Calculated properties

Task: estimate the HSE06-D3(BJ)//r2SCAN+rVV10 result for the reaction O-H* + SiMe3(OMe) → O-SiMe3* + MeOH (first ligand exchange) on amorphous SiO2 surface bearing 4.1 OH groups per nm² (1.45 nm² cell) (remark: not checked against measurements; one patch of a glass that a learned potential made).
Answer: adsorption energy of the reactant before it reacts (negative values mean binding) -1.13 eV, E_rxn (separated products vs. separated reactants) -0.58 eV, E_rxn with the gaseous product still adsorbed, relative to the separated reactants -0.90 eV and E_des of the gaseous product 0.33 eV

Q: What does PW6B95-D3(BJ)//ωB97X-D3(BJ) give for the product complex of the gas-phase ligand exchange Al(CH3CH(CH3)O)(CH3)2 + Si2H6 → AlH(CH3)2 + CH3CH(CH3)OSiH2SiH3 (singlet) (remark: not checked against measurements)?
A: The ΔH(298 K) relative to separated reactants is -35.9 kJ/mol.

Q: What does r2SCAN+rVV10 give for AsH3 adsorbed on bare monoclinic ZrO2(-111) (coverage 0.75 per nm², intact)?
A: The shortest bond from adsorbate As to surface Zr is 3.02 Å and the maximum adsorption-induced As–H bond length change is -0.013 Å.

Q: What does ωB97M-V//ωB97X-D3(BJ) give for gaseous AlHCl (name: chlorohydridoaluminium)?
A: The AIE is 7.32 eV.

Q: What does DD-PBE0 on HSE06 geometries give for a defect pair of nitrogen replacing carbon and fluorine in an interstitial position in 4H-SiC [P6_3mc] (4H polytype, charge +1, spin 1/2, on the quasi-cubic site of C, about Cs symmetry, nucleus: C with 4 Si at 1.87 to 1.89 Å, 4.31 Å from the atom with the most spin) (remark: this charge is never the stable one)?
A: The isotropic HFCC for ¹³C is 4.07 MHz, the ¹³C anisotropic hyperfine parameter b (A∥ = a + 2b) is 0.45 MHz and the spin density integrated over the atom's Voronoi cell is 0.003 electrons.

Task: estimate the LAK on r2SCAN geometries result for a Zn atom (with a share of the trapped electrons; neighbours O at 1.94, 1.96 and 2.12 Å; nearest metal In at 2.57 Å; 2.65 Å from the defect) at interstitial H (charge -1; as a hydroxyl; nearest metals Ga at 2.5 Å, Ga at 2.6 Å, Zn at 2.6 Å, In at 2.8 Å and Ga at 2.8 Å) in amorphous In-Ga-Zn oxide (In:Ga:Zn = 1:2:1) (remark: such values missed their lab check; a learned potential made the glass; it may ionize in a larger cell; metals trap two of the electrons, and in HSE06 such forms are almost never as stable as charge +1; the sign means little, as η is near 1).
Answer: C_Q (e²qQ/h) of ⁶⁷Zn -14.3 MHz and EFG tensor asymmetry 0.90

Q: What does r2SCAN+rVV10 give for hydroxylated β-Ga2O3(010) (5.8 terminal + 5.8 bridging OH per nm²) with adsorbed ZnCl2 (coverage 0.73 per nm², intact) (remark: partly dissociated, with a bond stretched by over 18%)?
A: The E_def(surface) is 1.63 eV, the molecular deformation energy on adsorption is 1.96 eV, the adsorbate-slab interaction energy, excluding deformation energies is -5.61 eV, the nonlocal vdW term of the adsorption energy is -0.33 eV, the ΔZPE_ads is 0.02 eV and the ω_max of the adsorbate (harmonic) is 367 1/cm.

Task: estimate the r2SCAN + T-matrix and Boltzmann transport result for interstitial B in zinc-blende AlAs [F-43m] (charge +1, no free-carrier scattering, 1e20 defects/cm³) (remark: this method missed its lab check on dopants that give free carriers; the defect's scattering is probably a little low).
Answer: suppression of the phonon thermal conductivity at 300 K 68 % and Δ(1/κ) at 300 K 21 m K/kW

Q: What does r2SCAN+rVV10 give for antipolar orthorhombic Pbca ZrO2 with a magnesium cation fraction of 3.12% and a compensating oxygen-vacancy concentration of 1.56% of O sites (clamped to the polar phase's (001) plane at +2% biaxial strain, in its own lowest orientation, one quasi-random Zr31MgO63 cell) (remark: not checked against measurements)?
A: The shortest pseudocubic lattice parameter is 4.955 Å, the intermediate-length cell edge in the pseudocubic setting is 5.160 Å and the max(a_pc, b_pc, c_pc) is 5.367 Å.

Task: estimate the transition-state theory with Eckart tunneling on r2SCAN-D4//ωB97X-D3(BJ) result for the gas-phase reaction Si(CH3)3(N(CH3)2) + Si(NH2)4 → Si(CH3)3(NHSi(NH2)3) + HN(CH3)2 (second reactant: a molecular model of an amino group; surface modeled: silicon nitride) (remark: not checked against measurements).
Answer: log10(k_∞/cm³ molecule⁻¹ s⁻¹) at 100 °C -33.2, log10(k_∞/cm³ molecule⁻¹ s⁻¹) at 200 °C -29.6, log10(k_∞/cm³ molecule⁻¹ s⁻¹) at 300 °C -27.2 and log10(k_∞/cm³ molecule⁻¹ s⁻¹) at 400 °C -25.6

Q: What does r2SCAN+rVV10//rev-vdW-DF2 give for the reaction NbCp(CO)4(g) + 2 SiH4(g) → NbSi2(s) + 5/2 C2H2(g) + 4 CO(g) + 4 H2(g) (remark: this method missed its lab check, putting depositions too far uphill)?
A: The electronic reaction energy ΔE_r is 7.77 eV, the reaction free energy at 200 °C with each gas at 1 bar is 2.28 eV, the reaction free energy at 300 °C with each gas at 1 bar is 1.25 eV and the reaction free energy at 400 °C with each gas at 1 bar is 0.22 eV.

Q: What does ωB97M-V//PBE0-D3(BJ) give for the gas-phase reaction Mo(CH2CHCH2)4 → Mo(CH2CHCH2)2(CH2CHCH) + CH3CHCH2 (remark: not checked against measurements)?
A: The molar reaction enthalpy at 298 K is 158.7 kJ/mol.